The etch step (*N)SiF3 + ClF3(g) → *N(ClF2) + SiF4(g) (ClF3 breaking the last Si-N back bond; once the site has reacted with 2 HF) on beta-Si3N4 (0001) surface bearing 6.0 NH2 and 6.0 NH per nm² (surface area of 1.50 nm² per cell) was studied in r2SCAN+rVV10, where its new N–Cl bond length in the product equals 1.60 Å.